GGA-PBEsol predicts that Ni2Ru2PdPtSi3 in Amm2 has a mean distance from Ru to its 11 nearest neighbours of 2.690 Å. HSE predicts that FeAs2 (iron diarsenide) in Pnnm has a computed band gap of 1.2 eV. In experiments on it, the band gap is 0.22 eV (marcasite/loellingite type, thermal gap, from slope Eg/2kT, intrinsic above 170 K, resistivity vs temperature). GGA-PBEsol gives a (110)-oriented ZnMgHF3 surface in Cmcm (slab thickness = 13.5 Å) an ionization potential of 7.8 eV. r²SCAN gives Ni2GeSi in P21 a density of states within about 0.2 eV of the Fermi level of 0.336 states/eV per atom. GGA-PBE predicts that LaSi2TaO8 in I-4m2 (remark: doubtful) has an electron effective mass of 2.38 m_e. r²SCAN predicts that BaSrHfZrO6 in P4/nmm has a computed band gap of 4.0 eV. GGA-PBE predicts that TaNbP2O10 in P4mm has a formation energy of -2.5 eV/atom. GGA-PBEsol predicts that neutral Vac_{Cl} in K2PdCl4 (potassium tetrachloropalladate(II)) in P4/mmm (28-atom cell, chemical potentials of the pure elements) has a formation energy of 2.5 eV. PET-OMAD-S+D3(BJ) (machine-learned potential) predicts that Al5P4As in R3m has a volume of 20 Å³/atom. GGA-PBEsol predicts that Sb_{Mg} in MgKAs in P6_3mc (1-in-8 replacement) (remark: doubtful: the moment doesn't fit the electron count, so bands are partly filled on this k-mesh) has a net spin moment of the cell of 0.666 μB and a largest spin moment on one atom of 0.110 μB. GGA-PBE predicts that a (111)-oriented cubic strontium fluoride surface in Fm-3m (slab thickness = 16.6 Å) (remark: doubtful: it includes the strain energy of another functional's geometry) has a surface energy of 0.3 J/m2. In the lab, the (111) surface of SrF2 (Fm-3m) shows a surface energy of 0.42 J/m² (single crystal, (111) face, cleavage). HSE06@PBE predicts that ordered WS0.5Se1.5 in C2/m has a computed smallest direct gap of 1.748 eV. GGA-PBEsol predicts that PtNa2H4 in I4/mmm has a computed band gap of 2.1 eV. PBEsol+D3 gives a (010)-oriented surface of La2S3 (lanthanum sulfide) in Pnma (slab thickness = 8.2 Å) an electron affinity of 3.2 eV. PBE+D3(BJ) gives Se substituting for P (next to 1 Al and 3 In) in InAl2P2As in P3m1 (1 in 8) (remark: doubtful) a net spin moment of the cell of 0.368 μB and a largest spin moment on one atom of 0.033 μB. MS2 predicts that AlTa3C2 in P6_3/mmc has a density of states within about 0.4 eV of the Fermi level of 0.186 states/eV per atom. LDA predicts that neutral Ta_{Mo} (site 2 of 2) in ReMo2TaS8 in Pmm2 (24 atoms per supercell) has a computed widest gap near the Fermi level of 0.303 eV and a computed gap between filled and empty levels of 0.000 eV. r²SCAN+rVV10 gives ordered InTe0.5Se0.5 in Cm a hole mass (harmonic mean over directions) of 0.191 m_e. PBE+D3(BJ) predicts that a 2D slab of ordered Sn0.5Ge0.5Sb2Te4 in Cm (thickness of 2 layers) has a mean distance to the nearest neighbour of 2.969 Å, a height between the outermost atoms of 24.84 Å and a mean spacing of the layers of 13.72 Å. GGA-PBEsol predicts that LaAgOS (lanthanum silver oxysulfide) in P4/nmm (remark: doubtful: it includes the strain energy of another functional's geometry) has a formation energy of -2.1 eV/atom. GGA-PBE predicts that Pd_{Au} (site 2 of 3) in Sn6CuAu5 in P-3m1 (with 20% palladium) has a density of states within about 0.4 eV of the Fermi level of 0.385 states/eV per atom. LAK gives ordered Sn0.5Ge0.5O2 in Cmmm a computed band gap of 2.0 eV. GGA-PBE gives the (001) surface of MgO in Pm-3n (9.4 Å film) an ionization potential of 4.4 eV. When MgO (Fm-3m) is measured, the ionisation energy is 6.7 eV (MIES). PET-OMat-S (machine-learned potential) gives a neutral Ti vacancy in TiNbB2 in Amm2 (28-atom cell, from the pure elements) a formation energy of 4.7 eV.